Calculated properties

Calculations on H2SO5 oxidation of the Si–H bond of the Si model cluster Si(SiH3)2(OH)–H in water (3 additional explicit water molecules, 1 M preassociated etchant, stepwise oxidation) with ωB97M-V/C-PCM//B3LYP-D4 (remark: this method missed its lab check) yield a free energy of the pre-reaction complex with respect to the isolated reactants at 25 °C of 17.9 kJ/mol, a ΔG(separated reactants → TS1) for Si-O formation with 2 H transfers at 25 °C of 67.3 kJ/mol, a free energy of the adduct intermediate relative to the isolated reactants at 25 °C of 39.1 kJ/mol, a relative Gibbs free energy of transition state 2 vs. separated reactants, H–O bond forming, Si–H and O–O bonds breaking and 2 H transfers, at 25 °C of 119.5 kJ/mol and a G(product complex) − G(separated reactants) at 25 °C of -430.5 kJ/mol.

Calculations on the aqueous oxidation of the Ge-Ge bond of Ge(GeH3)2(OH)-GeH3 (a cluster model of germanium) by H2SO5 (3 further explicit waters, etchant at 1 mol/L, its parts already together, one-step oxidation) with r2SCAN-D4/SMD//B3LYP-D4 (remark: this method missed its lab check) yield a free energy of the pre-reaction complex with respect to the isolated reactants at 25 °C of 7.2 kJ/mol, a GTS − G_reactants (separated reactants) for making 2 Ge-O bonds, breaking Ge-Ge and O-O and transferring H, at 25 °C of 53.7 kJ/mol and a G(product complex) − G(separated reactants) at 25 °C of -368.8 kJ/mol.

Calculations on the aqueous cleavage of the Si-O bond of Si(OH)F2-OH by F⁻ (3 further explicit waters, etchant at 1 mol/L, associative path) with ωB97M-V/C-PCM//B3LYP-D4 (remark: this method missed its lab check) yield a free energy of the pre-reaction complex with respect to the isolated reactants at 25 °C of -3.5 kJ/mol, a G(INT2, adduct) − G(separated reactants) at 25 °C of 57.8 kJ/mol and a G(product complex) − G(separated reactants) at 25 °C of 9.5 kJ/mol.

With ωB97M-V/C-PCM//B3LYP-D4, we obtain for HF2⁻-induced Si–Si cleavage of SiF3-Si(OH)3 in water (cluster model for Si) (3 additional explicit water molecules, 1 M etchant, associative mechanism) (remark: this method missed its lab check) a free energy of the pre-reaction complex with respect to the isolated reactants at 25 °C of 0.8 kJ/mol, a free energy of intermediate 1 (adduct) at 25 °C with respect to the separated reactants of -14.0 kJ/mol, a relative Gibbs energy of TS2 (Si-F formation and H transfer, 25 °C, separated reactants = 0) of 1.2 kJ/mol, a G(INT2, adduct) − G(separated reactants) at 25 °C of -6.4 kJ/mol, a Gibbs free energy of TS3 relative to separated reactants (Si–Si cleavage, 25 °C) of 29.7 kJ/mol and a relative free energy ΔG of the bond-cleaved intermediate Int3 bearing a new group on the centre at 25 °C (separated reactants taken as zero) of 21.5 kJ/mol.

Calculations on the cleavage of the Si–Cl bond in Si(SiH3)3–Cl (a cluster model of halogen-etched silicon) by HF in aqueous solution (without additional explicit water molecules, etchant 1 mol L⁻¹, direct path (no adduct)) with DLPNO-CCSD(T)/CBS//B3LYP-D4 plus ωB97M-V/SMD solvation (remark: this method missed its lab check) yield a free energy of the pre-reaction complex with respect to the isolated reactants at 25 °C of 23.9 kJ/mol, a ΔGTS vs. isolated reactants (Si–F formation + Si–Cl scission + H transfer, T = 25 °C) of 167.5 kJ/mol and a G(product complex) − G(separated reactants) at 25 °C of 13.1 kJ/mol.

With ωB97M-V/C-PCM//B3LYP-D4, we obtain for the rupture of the Si–N linkage upon H2PO4⁻ attack on Si(NHSiH3)(NH2)2–NH2 (a molecular model of silicon nitride) in aqueous media (3 additional explicit water molecules, 1 M etchant, associative mechanism) (remark: this method missed its lab check) a free energy of the pre-reaction complex with respect to the isolated reactants at 25 °C of 27.9 kJ/mol, a ΔG of TS1 for Si-O bond formation at 25 °C with respect to the separate reactants of 40.4 kJ/mol, a free energy of the adduct intermediate relative to the isolated reactants at 25 °C of -4.5 kJ/mol, a ΔG‡(TS2) with respect to the separated reactants for Si–N bond scission at 25 °C of -8.0 kJ/mol and a G(product complex) − G(separated reactants) at 25 °C of -35.7 kJ/mol.

Calculations on the aqueous cleavage of the W-O bond of WO2(OH)-OWO2OH (a cluster model of WO3) by water (no further explicit waters, etchant at 1 mol/L, hydrolysis) with ωB97M-V/C-PCM//B3LYP-D4 (remark: this method missed its lab check; includes the metal's uptake of water; the metal may hold too few waters; forms with a further bridge, which can be much lower, were left out) yield a free energy of the pre-reaction complex with respect to the isolated reactants at 25 °C of -9.3 kJ/mol, a Gibbs free energy of activation for W–O bond cleavage at 25 °C relative to the separated reactants of 20.4 kJ/mol and a G(product complex) − G(separated reactants) at 25 °C of 45.3 kJ/mol.

Calculations on the aqueous cleavage of the Si-N bond of Si(OSiH3)2(NH2)-NHSiH3 (a cluster model of silicon oxynitride) by HF with H3PO4 (3 further explicit waters, etchant at 1 mol/L, its parts already together, associative path) with ωB97M-V/C-PCM//B3LYP-D4 (remark: this method missed its lab check) yield a free energy of the pre-reaction complex with respect to the isolated reactants at 25 °C of 9.4 kJ/mol, a ΔG of TS1 for Si-O bond formation at 25 °C with respect to the separate reactants of 20.5 kJ/mol, a free energy of intermediate 1 (adduct) at 25 °C with respect to the separated reactants of -11.8 kJ/mol, a relative Gibbs energy of TS2 (2 H transfers, 25 °C, separated reactants = 0) of 16.3 kJ/mol, a G(INT2, adduct) − G(separated reactants) at 25 °C of -19.5 kJ/mol and a Gibbs free energy of TS3 (Si–F bond formation with H transfer) relative to the separated reactants at 25 °C of 22.0 kJ/mol.

With ωB97M-V/C-PCM//B3LYP-D4, we obtain for the aqueous cleavage of the Al-N bond of AlCl2(H2O)-NHAl(OH)2(H2O) (a cluster model of AlN) by OH⁻ (3 further explicit waters, etchant at 1 mol/L, hydrolysis) (remark: this method missed its lab check; includes the metal's uptake of water; the metal may hold too few waters; forms with a further bridge, which can be much lower, were left out) a free energy of the pre-reaction complex with respect to the isolated reactants at 25 °C of -79.5 kJ/mol, a Gibbs free energy of activation for Al–N bond cleavage at 25 °C relative to the separated reactants of -49.9 kJ/mol and a G(product complex) − G(separated reactants) at 25 °C of -133.6 kJ/mol.

With r2SCAN-D4/SMD//B3LYP-D4, we obtain for the aqueous oxidation of the Si-Si bond of Si(OH)3-SiH2CH3 (a cluster model of carbon-doped silicon) by H2O2 (with 3 extra water molecules treated explicitly, 1 mol L⁻¹ etchant, oxidation via a multistep mechanism) (remark: this method missed its lab check) a free energy of the pre-reaction complex with respect to the isolated reactants at 25 °C of 15.3 kJ/mol, a ΔG(separated reactants → TS1) for Si-O formation with 3 H transfers at 25 °C of 66.6 kJ/mol, a free energy of the adduct intermediate relative to the isolated reactants at 25 °C of 51.4 kJ/mol, a ΔG(25 °C) for separated reactants → TS2 (Si–Si and O–O cleavage with Si–O formation and H transfer) of 55.5 kJ/mol and a G(product complex) − G(separated reactants) at 25 °C of -545.4 kJ/mol.

Calculations on the H3PO4-assisted aqueous-phase reaction Ge(GeH3)2(OH)-GeH3 + H2O (Ge–Ge cleavage, Ge cluster model) (explicit solvation by 3 extra waters, 1 molar etchant, direct channel, not via an adduct) with r2SCAN-D4/SMD//B3LYP-D4 (remark: this method missed its lab check) yield a free energy of the pre-reaction complex with respect to the isolated reactants at 25 °C of 18.8 kJ/mol, a ΔG‡(TS1) vs. separated reactants, Ge-O forms, Ge-Ge breaks, 2 H transfers, 25 °C of 140.1 kJ/mol, a ΔG of the intermediate vs. separated reactants (bond broken, new group bound to the center, 25 °C) of 127.5 kJ/mol and a G(product complex) − G(separated reactants) at 25 °C of 13.7 kJ/mol.

With ωB97M-V/SMD//B3LYP-D4, we obtain for the aqueous cleavage of the Ga-N bond of Ga(NH2)2(NH3)-NHGa(NH2)2(NH3) (a cluster model of GaN) by F⁻ (3 further explicit waters, etchant at 1 mol/L, a path on which the metal first binds the new group) (remark: this method missed its lab check; includes the metal's uptake of water; the metal may hold too few waters; forms with a further bridge, which can be much lower, were left out) a free energy of the pre-reaction complex with respect to the isolated reactants at 25 °C of -40.7 kJ/mol, a ΔG of TS1 for Ga-F bond formation at 25 °C with respect to the separate reactants of 2.9 kJ/mol, a ΔG of the intermediate vs. separated reactants (bond intact, new ligand other than H2O on the metal, 25 °C) of -14.3 kJ/mol, a ΔG‡(TS2) with respect to the separated reactants for Ga–N bond scission at 25 °C of 10.6 kJ/mol and a G(product complex) − G(separated reactants) at 25 °C of -17.0 kJ/mol.

Calculations on F⁻-mediated splitting of Si(OSiH3)(OH)2-OSiH3 (SiO2 model cluster) at its Si–O bond under aqueous conditions (1 further explicit water, etchant at 1 mol/L, associative path) with PBE0-D3(BJ)/SMD//B3LYP-D4 (remark: this method missed its lab check; with so few waters the separated reactants lie too high, so the etchant seems too reactive) yield a free energy of the pre-reaction complex with respect to the isolated reactants at 25 °C of -21.5 kJ/mol, a ΔG of TS1 for Si-F bond formation at 25 °C with respect to the separate reactants of 10.7 kJ/mol, a free energy of the adduct intermediate relative to the isolated reactants at 25 °C of -8.4 kJ/mol, a ΔG‡(TS2) with respect to the separated reactants for Si–O bond scission at 25 °C of 31.3 kJ/mol and a G(product complex) − G(separated reactants) at 25 °C of -4.7 kJ/mol.

With PBE0-D3(BJ)/SMD//B3LYP-D4, we obtain for the rupture of the Si–N linkage of Si(NHSiH3)(NH2)2-NHSiH3, a molecular model of silicon nitride, by HF together with H3PO4 in aqueous medium (with 3 extra water molecules treated explicitly, 1 mol L⁻¹ preassembled etchant, via an associative pathway) (remark: this method missed its lab check) a free energy of the pre-reaction complex with respect to the isolated reactants at 25 °C of -16.4 kJ/mol, a ΔG of TS1 for Si-F bond formation at 25 °C with respect to the separate reactants of 5.4 kJ/mol, a free energy of intermediate 1 (adduct) at 25 °C with respect to the separated reactants of -77.7 kJ/mol, a ΔG_TS2 relative to the free reactants (Si-O bond forming, T = 25 °C) of -35.0 kJ/mol, a G(INT2, adduct) − G(separated reactants) at 25 °C of -54.5 kJ/mol and a ΔG‡ of TS3 (step with 2 H transfers) with respect to the separated reactants at 25 °C of -49.0 kJ/mol.

Calculations on the aqueous oxidation of the Ge-Ge bond of GeH(OH)2-GeH3 (a cluster model of germanium) by H2SO5 (3 further explicit waters, etchant at 1 mol/L, its parts already together, multistep oxidation) with PBE0-D3(BJ)/SMD//B3LYP-D4 (remark: this method missed its lab check) yield a free energy of the pre-reaction complex with respect to the isolated reactants at 25 °C of 6.5 kJ/mol, a ΔG of TS1 for Ge-O bond formation at 25 °C with respect to the separate reactants of 35.7 kJ/mol, a free energy of intermediate 1 (adduct) at 25 °C with respect to the separated reactants of 26.4 kJ/mol, a G(TS2) − G(separated reactants) for H transfer at 25 °C of 28.9 kJ/mol, a G(INT2, adduct) − G(separated reactants) at 25 °C of 23.9 kJ/mol and a Gibbs energy of the third transition state relative to the separated reactants (2 Ge-O bonds form, Ge-Ge breaks and O-O breaks, 25 °C) of 77.3 kJ/mol.

Calculations on the aqueous cleavage of the Ge-O bond of Ge(GeH3)2(OH)-OGeH3 (a cluster model of germanium's native oxide) by HF with H3O⁺ (1 M pre-complexed etchant, +3 explicit H2O, direct reaction, no adduct formed) with LC-ωPBE-D3(BJ)/SMD//B3LYP-D4 (remark: this method missed its lab check) yield a free energy of the pre-reaction complex with respect to the isolated reactants at 25 °C of 6.1 kJ/mol, a free energy of activation for Ge–F bond formation with Ge–O bond cleavage and 3 hydrogen transfers at 25 °C, measured from the isolated reactants of 20.1 kJ/mol and a G(product complex) − G(separated reactants) at 25 °C of -6.3 kJ/mol.

With ωB97M-V/SMD//B3LYP-D4, we obtain for H3O⁺-assisted hydrolysis of Si(OSiH3)(OH)2–OSiH3 (a cluster mimicking SiO2) at the Si–O bond in water (1 further explicit water, etchant at 1 mol/L, associative path) (remark: this method missed its lab check; with so few waters the separated reactants lie too high, so the etchant seems too reactive) a free energy of the pre-reaction complex with respect to the isolated reactants at 25 °C of 26.7 kJ/mol, a free energy of the adduct intermediate relative to the isolated reactants at 25 °C of 75.8 kJ/mol, a ΔG(TS2, Si–O cleavage + H transfer) vs. separated reactants at 25 °C of 78.8 kJ/mol and a G(product complex) − G(separated reactants) at 25 °C of 51.9 kJ/mol.

With ωB97M-V/C-PCM//B3LYP-D4, we obtain for the aqueous cleavage of the Si-H bond of Si(OSiH3)2(SiH3)-H (a cluster model of silicon's native oxide) by F⁻ with NH4⁺ (with 3 extra water molecules treated explicitly, 1 mol L⁻¹ preassembled etchant, via an associative pathway) (remark: this method missed its lab check) a free energy of the pre-reaction complex with respect to the isolated reactants at 25 °C of 30.2 kJ/mol, a ΔG of TS1 for Si-F bond formation at 25 °C with respect to the separate reactants of 39.8 kJ/mol, a free energy of the adduct intermediate relative to the isolated reactants at 25 °C of 23.5 kJ/mol, a Gibbs energy of the second transition state relative to the separated reactants (Si-N forms, Si-H breaks and H transfer, 25 °C) of 65.6 kJ/mol and a G(product complex) − G(separated reactants) at 25 °C of -71.8 kJ/mol.

Calculations on Si-O bond scission in Si(CH3)2(OH)-OSi(OH)3 (low-k SiCOH cluster model) by aqueous F⁻ in the presence of NH4⁺ (with 3 extra water molecules treated explicitly, 1 mol L⁻¹ preassembled etchant, via an associative pathway) with r2SCAN-D4/SMD//B3LYP-D4 (remark: this method missed its lab check) yield a free energy of the pre-reaction complex with respect to the isolated reactants at 25 °C of -4.7 kJ/mol, a ΔG of TS1 for Si-F bond formation at 25 °C with respect to the separate reactants of 65.0 kJ/mol, a free energy of the adduct intermediate relative to the isolated reactants at 25 °C of 48.3 kJ/mol, a ΔG(TS2, Si–O cleavage + H transfer) vs. separated reactants at 25 °C of 61.5 kJ/mol and a G(product complex) − G(separated reactants) at 25 °C of 19.0 kJ/mol.

Calculations on the aqueous cleavage of the Si-P bond of Si(OH)3-PH2 (a cluster model of phosphorus-doped silicon) by water (3 further explicit waters, in pure water, associative path) with ωB97M-V/C-PCM//B3LYP-D4 (remark: this method missed its lab check) yield a free energy of the pre-reaction complex with respect to the isolated reactants at 25 °C of 12.3 kJ/mol, a ΔG of TS1 for Si-O bond formation at 25 °C with respect to the separate reactants of 54.7 kJ/mol, a free energy of intermediate 1 (adduct) at 25 °C with respect to the separated reactants of 53.0 kJ/mol, a ΔG(TS2, Si–P cleavage + H transfer) vs. separated reactants at 25 °C of 93.7 kJ/mol, a relative Gibbs energy ΔG of INT2 (bond cleaved, incoming group bound to the central atom, 25 °C, separated reactants as zero) of 66.1 kJ/mol and a free energy of the H-transfer transition state TS3 relative to the isolated reactants at 25 °C of 76.7 kJ/mol.

Calculations on the aqueous cleavage of the Si-O bond of Si(OSiH3)2(OH)-OH (a cluster model of SiO2) by HO2⁻ (keeping its O-O bond) (3 further explicit waters, etchant at 1 mol/L, associative path) with r2SCAN-D4/SMD//B3LYP-D4 (remark: this method missed its lab check) yield a free energy of the pre-reaction complex with respect to the isolated reactants at 25 °C of -23.9 kJ/mol, a ΔG of TS1 for Si-O bond formation at 25 °C with respect to the separate reactants of 23.7 kJ/mol, a free energy of intermediate 1 (adduct) at 25 °C with respect to the separated reactants of 4.1 kJ/mol, a G(INT2, adduct) − G(separated reactants) at 25 °C of 37.5 kJ/mol, a G(TS3, Si-O breaking) − ΣG(isolated reactants) at 25 °C of 44.1 kJ/mol and a G(product complex) − G(separated reactants) at 25 °C of -8.2 kJ/mol.

With PBE0-D3(BJ)/SMD//B3LYP-D4, we obtain for Ge-H bond breaking of GeH2(SiH3)-H, modeling SiGe, by water with the help of H3PO4 in aqueous medium (explicit solvation by 3 extra waters, 1 molar etchant, direct channel, not via an adduct) (remark: this method missed its lab check) a free energy of the pre-reaction complex with respect to the isolated reactants at 25 °C of 25.2 kJ/mol, a Gibbs free energy of activation for Ge–O bond formation, Ge–H bond cleavage and 2 H transfers at 25 °C relative to the separated reactants of 148.6 kJ/mol and a G(product complex) − G(separated reactants) at 25 °C of 34.9 kJ/mol.

With ωB97M-V/C-PCM//B3LYP-D4, we obtain for the attack of OH⁻, accompanied by N(CH3)4⁺, that cleaves the Si–N bond of Si(CH3)2(NH2)-NHSiH3 (a molecular model of SiCN) in water (with 3 extra water molecules treated explicitly, 1 mol L⁻¹ preassembled etchant, via an associative pathway) (remark: this method missed its lab check) a free energy of the pre-reaction complex with respect to the isolated reactants at 25 °C of 33.7 kJ/mol, a ΔG of TS1 for Si-O bond formation at 25 °C with respect to the separate reactants of 63.2 kJ/mol, a free energy of the adduct intermediate relative to the isolated reactants at 25 °C of 57.1 kJ/mol, a ΔG(TS2, Si–N cleavage + H transfer) vs. separated reactants at 25 °C of 85.5 kJ/mol and a G(product complex) − G(separated reactants) at 25 °C of -22.2 kJ/mol.

Calculations on the aqueous oxidation of the Ge-Ge bond of GeH3-GeH3 (a cluster model of germanium) by H2SO5 (extra explicit H2O: 3, etchant: 1 M and preassociated, oxidation: single-step) with LC-ωPBE-D3(BJ)/SMD//B3LYP-D4 (remark: this method missed its lab check) yield a free energy of the pre-reaction complex with respect to the isolated reactants at 25 °C of 27.5 kJ/mol, a free-energy barrier relative to infinitely separated reactants, 2 Ge-O bonds form, Ge-Ge breaks, O-O breaks, 2 H transfers, 25 °C of 174.6 kJ/mol and a G(product complex) − G(separated reactants) at 25 °C of -356.8 kJ/mol.